DFT results

A neutral aluminum-site vacancy (next to 1 P and 3 Sb) in Al<sub>4</sub>GaPSb<sub>4</sub> (Cm, monoclinic) (30-atom cell, from the pure elements) was studied in DFT (LDA) (remark: doubtful: it includes the strain energy of another functional's geometry), where its formation energy equals 2.94 eV.
A lead atom occupying a zinc lattice site (site 2 of 2) in As<sub>2</sub>Zn (P2<sub>1</sub>/c, monoclinic) (1 in 8) was studied in DFT (LDA), where its calculated gap between filled and empty levels equals 0.000 eV.
La2Cu2Al3Ga3 (C2) was studied in DFT-HSE06, where its volume equals 19.4 Å³ per atom.
A neutral Pb-on-Zr antisite in PbZrO3 (Imma) (30-atom cell) was studied in DFT-HSE06, where its calculated widest gap near the Fermi level equals 3.144 eV and its calculated gap between filled and empty levels equals 3.144 eV.
A neutral magnesium-site vacancy (12-fold site) in Mg<sub>2</sub>RhZr (P4mm, tetragonal) (32-atom cell, from the pure elements) was studied in DFT (LDA) (remark: doubtful: it includes the strain energy of another functional's geometry), where its formation energy equals 1.60 eV.
Within PET-OMat-S (machine-learned potential), CoPtW (Imm2, orthorhombic) is found to have a lowest optical phonon at the zone centre (negative if imaginary) of 112.3 cm⁻¹.
The neutral lanthanum self-interstitial in IrLaP<sub>2</sub>Ru (P4/nmm, tetragonal) (30-atom cell) was studied in DFT-HSE06, where its density of states within about 0.4 eV of the Fermi level equals 0.266 states/eV per atom.
Ba2AgCu (P21/m) was studied in DFT-PBEsol, where its volume equals 32.5 Å³ per atom.
Within DFT-PBEsol, TaAl6 (I4/mmm) is found to have a bulk modulus of 102 GPa.
A neutral phosphorus-site vacancy (site 8 of 8) in Al<sub>4</sub>GaIn<sub>3</sub>P<sub>8</sub> (P3m1, trigonal) (48-atom cell) was studied in DFT-PBEsol, where its net spin moment of the cell equals 0.956 μB and its largest spin moment on one atom equals 0.081 μB.
Within DFT (LDA), an antimony atom occupying a selenium lattice site in Cu<sub>2</sub>GePdSe<sub>4</sub> (I-42m, tetragonal) (1 in 16) is found to have a density of states within about 0.4 eV of the Fermi level of 0.516 states/eV per atom.
Within HISS, a (001)-cut slab of IrPt (about 8 Å thick, with Rh for the outermost Ir) is found to have a density of states within about 0.2 eV of the Fermi level of 0.695 states/eV per atom.
Within r2SCAN+D3(BJ)-ATM, neutral hydrogen in an interstitial position in PV<sub>3</sub> (I-4, tetragonal) (32-atom cell) is found to have a density of states within about 0.4 eV of the Fermi level of 0.747 states/eV per atom.
I<sub>6</sub>Mg<sub>2</sub>Mn (P-31m, trigonal) was studied in DFT-HSE06, where its calculated band gap equals 3.80 eV.
Neutral antisite ruthenium on the niobium sublattice in Al<sub>3</sub>Nb<sub>2</sub>Ru<sub>6</sub>Ti (I4/mmm, tetragonal) (24-atom cell) was studied in GAM, where its density of states within about 0.4 eV of the Fermi level equals 0.600 states/eV per atom.
Neutral antisite sulfur on the selenium sublattice (site 3 of 3) in MgS<sub>5</sub>Se<sub>3</sub>Zn<sub>7</sub> (P3m1, trigonal) (48-atom cell) was studied in DSH, where its calculated widest gap near the Fermi level equals 3.275 eV and its calculated gap between filled and empty levels equals 3.275 eV.
Within DFT-PBEsol, hexagonal perovskite Cl<sub>3</sub>CsV(11-20) surface (7.2 Å film) (remark: not the ground state) is found to have a largest spin moment on one atom of 1.868 μB.
Within DFT-r2SCAN, a neutral Ga vacancy (site 4 of 6) in Ga6AlP6As (R3m) (42-atom cell) is found to have a mean outward shift of the defect site's first shell of neighbours of -0.251 Å and a largest shift of a host atom of 0.296 Å.
Within PET-MAD-S 1.6 (machine-learned potential), Cd2OS (Cmc21) is found to have a volume of 19.0 Å³ per atom.
Within DFT-HSE06, Ca<sub>4</sub>Sr<sub>3</sub>Zn (P4/mmm, tetragonal) is found to have a calculated band gap of 0.00 eV.
Within DFT-HSE06, MnNi2Zn (I4/mmm) is found to have a largest spin moment on one atom of 3.960 μB.
Al<sub>2</sub>GeO<sub>5</sub>(001) surface (Cmcm, orthorhombic) (4.7 Å film) was studied in SCAN (remark: doubtful: it includes the strain energy of another functional's geometry), where its surface energy equals 1.94 J/m².
HfN<sub>4</sub>NbZr<sub>2</sub>(11-20) surface (R-3m, rhombohedral) (6.4 Å film) was studied in DFT-HSE06, where its density of states within about 0.2 eV of the Fermi level equals 0.290 states/eV per atom.
Neutral antisite platinum on the zinc sublattice (9-fold site) in Pt<sub>2</sub>Sn<sub>2</sub>Zn<sub>3</sub> (P6<sub>3</sub>/mmc, hexagonal) (42-atom cell) was studied in DFT-r2SCAN, where its mean outward shift of the defect site's first shell of neighbours equals -0.021 Å and its largest shift of a host atom equals 0.168 Å.
Neutral hydrogen in an interstitial position in AlAs<sub>6</sub>GaIn<sub>4</sub> (Pm, monoclinic) (24-atom cell) was studied in DFT-HSE06, where its calculated widest gap near the Fermi level equals 0.425 eV and its calculated gap between filled and empty levels equals 0.000 eV.
A (110)-cut slab of PtRh<sub>8</sub> (about 11 Å thick ({100} on the underlying cubic axes), with Ir for the outermost Rh) was studied in DFT-PBEsol, where its density of states within about 0.2 eV of the Fermi level equals 1.324 states/eV per atom.
Ag<sub>7</sub>Au<sub>4</sub>Sb(110) surface (C2/m, monoclinic) (11.2 Å film) was studied in r2SCAN+D3(BJ), where its work function equals 4.52 eV.
Ni<sub>4</sub>Si<sub>2</sub>Zr<sub>3</sub>(10-10) surface (P-62m, hexagonal) (21.8 Å film) was studied in PET-OMat-S (machine-learned potential), where its surface energy equals 2.00 J/m².
A neutral sulfur-site vacancy in Hf<sub>4</sub>SSe (P-6m2, hexagonal) (24-atom cell, from the pure elements) was studied in DFT-HSE06 (remark: doubtful: it includes the strain energy of another functional's geometry), where its formation energy equals 4.56 eV.
CsRb2Ag3BiSb (R3m) was studied in PBEsol+D3, where its hole mass (harmonic mean over directions) equals 0.550 m_e and its energy of mixing from CsRb2Ag3Bi2 and CsRb2Ag3Sb2 in the R-3m structure equals 0.801 meV/atom.
Within HLE16, Mg3Sn5O8 (P4mm) is found to have a calculated widest gap near the Fermi level of 2.206 eV and a calculated gap between filled and empty levels of 2.206 eV.
Br<sub>3</sub>CsIn(10-10) surface (R-3, rhombohedral) (9.4 Å film) was studied in DFT-HSE06, where its calculated band gap equals 1.97 eV.